Calculated properties

Calculations on K$_3$Nb$_3$O$_{13}$Si$_2$ (space group P-62c) with r2SCAN shifted to the HSE06 gap yield a RI at 589 nm (polarization ⊥ c) of 1.99 and an index of refraction along c at a wavelength of 589 nm of 2.14.